DFT results

We ran HSE06 ΔSCF on r2SCAN+rVV10 geometries on a surface Al atom (bonded to 5 O; 0.6 Å below the adsorbate-free surface's top heavy atom) beside reacted ZnMe2 (split into CH3Zn (on O) and CH3 (on Al)) on pristine α-Al2O3(0001) (coverage 0.73 per nm²) (remark: its lab check passed, but had no case like this; its calibration, in a metal, may not carry over; other products may be lower) and found that its Al 2p3/2 XPS peak position on a binding-energy scale zeroed at the adsorbate-free surface's vacuum level and calibrated with one measured line is 78.42 eV.
When a surface Al atom (bonded to 6 Ru and 3 Al, and to Cl of the adsorbate; level with the adsorbate-free surface's top heavy atom) beside reacted AlCl3 (split into AlCl2 (on Ru) and Cl (on Al and Ru)) on bare RuAl(110) (coverage 1.00 per nm²) is calculated with r2SCAN ΔSCF on r2SCAN+rVV10 geometries (remark: its lab check passed, but had no case like this; its calibration, in a metal, may not carry over; other products may be lower), the Al 2p3/2 core-electron binding energy (CEBE) from E_F on a scale anchored to one measured line is 72.47 eV.
When a surface Al atom (bonded to 3 N, and to Cl of the adsorbate; 1.8 Å below the adsorbate-free surface's top heavy atom) beside reacted AlCl3 (split into AlCl2 (on Al and F) and Cl (on Al)) on AlN(0001), with three F for every four top Al atoms (coverage 1.00 per nm²) is calculated with HSE06 ΔSCF on r2SCAN+rVV10 geometries (remark: its lab check passed, but had no case like this; the slab has an unscreened polarization field; the slab's own field lowers the top's lines by roughly 0.55 eV against the substrate's; its calibration, in a metal, may not carry over; other products may be lower), the Al 2p3/2 XPS peak position on a binding-energy scale zeroed at the adsorbate-free surface's vacuum level and calibrated with one measured line is 80.40 eV.
When an Al atom (bonded to 3 C, and to O of the surface) of intact adsorbed AlMe3 on amorphous InGaZnO4 with a surface OH density of 6.9 nm⁻² (coverage 0.86 per nm²) is calculated with r2SCAN ΔSCF on r2SCAN+rVV10 geometries (remark: its lab check passed, but had no case like this; one small patch, and a learned potential made the glass; the surface is metastable, as it has a lower form; its calibration, in a metal, may not carry over; at best metastable, as a reacted form is lower), the Al 2p3/2 XPS peak position on a binding-energy scale zeroed at the adsorbate-free surface's vacuum level and calibrated with one measured line is 77.00 eV.